Compound  System  Functional  Remark  Result
Si(111):H with one H per top Si  etch step (*Si)Ge(OH)3 → *Si(OH) + Ge(OH)2(g) (Ge(OH)2 leaving), cell area 1.15 nm²  transition-state theory on rev-vdW-DF2//r2SCAN+rVV10  r2SCAN+rVV10 missed its lab check on barriers  log10 of the rate coefficient for barrier crossing in s⁻¹ at 25 °C -2.9; log10 of the rate coefficient for barrier crossing in s⁻¹ at 250 °C 3.6; log10 of the rate coefficient for barrier crossing in s⁻¹ at 600 °C 7.1
low-cristobalite SiO₂(101) with 4.9 single silanol groups per square nanometre  reaction O-BCl2* + H2O + H2O → O-BCl(OH)* + HCl + H2O (co-reactant's ligand exchange; following O-H* + BCl3 → O-BCl2* + HCl; the grafted B is bonded to one O of the surface), surface supercell of 1.63 nm²  transition-state theory on ωB97M-V//r2SCAN+rVV10  r2SCAN+rVV10 missed its lab check on barriers; the products lie above the transition state  log10(k/s⁻¹) from the adsorbed state at 100 °C 8.9; log10(k/s⁻¹) from the adsorbed state at 200 °C 9.7; log10(k/s⁻¹) from the adsorbed state at 300 °C 10.3; log10(k/s⁻¹) from the adsorbed state at 400 °C 10.7